Calculated properties

clean Co(0001) surface, surface Co atom (bonded to 9 Co, and to C of the adsorbate; level with the adsorbate-free surface's top heavy atom) beside reacted PhSH (split into C6H5S (on Co) and H (on Co)), 1.19 nm⁻² coverage | PBEsol ΔSCF on r2SCAN+rVV10 geometries (remark: its lab check passed, but had no case like this; its calibration, in a metal, may not carry over; other products may be lower; about the mean of a spin-split line) | Co 2p3/2 XPS peak position on a Fermi-referenced binding-energy scale calibrated with one measured line 778.16 eV
bare CoSi2(111), ending in a Si-Co-Si trilayer, surface Co atom (bonded to 7 Si, and to C of the adsorbate; 0.3 Å below the adsorbate-free surface's top heavy atom) beside intact adsorbed W(CO)6, coverage 0.91 per nm² | r2SCAN ΔSCF on r2SCAN+rVV10 geometries (remark: its lab check passed, but had no case like this; partly dissociated, with a bond stretched by over 18%; its calibration, in a metal, may not carry over; at best metastable, as a reacted form is lower) | Co 2p3/2 XPS peak position on a Fermi-referenced binding-energy scale calibrated with one measured line 779.07 eV